First-principles data

| crystal | space group | system | theory | remark | result | experiment |
|---|---|---|---|---|---|---|
| Ta-W-Mo compound TaW₅Mo₂ | I4/mmm, tetragonal | - | AM05 | - | density of states within about 0.2 eV of the Fermi level 0.451 states/eV per atom | - |
| Hf₄BN₃ | Pm3̄m, cubic | - | GGA-PBEsol | - | volume 11.9 Å³/atom | - |
| In₂Al₂P₃As | R3m, rhombohedral | - | DFT-LDA | - | volume 23.0 Å³/atom | - |
| normal spinel MgAl₂O₄ | - | +1.6% axial strain along [110] at fixed cross-section | HSE | - | calculated band gap 6.98 eV | - |
| Au-Ag-Ni-In compound Au₂AgNiIn₂ | P4̄m2, tetragonal | - | GGA-PBEsol | - | density of states within about 0.2 eV of the Fermi level 0.512 states/eV per atom | - |
| nickel oxide (NiO) | R3̄m, rhombohedral | -1.5% [112̄0] uniaxial strain | DD-PBE0 | - | largest spin moment on one atom 1.420 μB | unstrained NiO (rhombohedral, R-3m): ordered moment 2 μB (for Ni, neutron diffraction) |
| Si₃C | P3m1, trigonal | at 12 gigapascals | HSE | - | volume 12.5 Å³/atom | - |
| In₂Al₂AsSb₃ | Pmm2, orthorhombic | - | rev-vdW-DF2 | doubtful: it includes the strain energy of another functional's geometry | formation energy -0.15 eV/atom | - |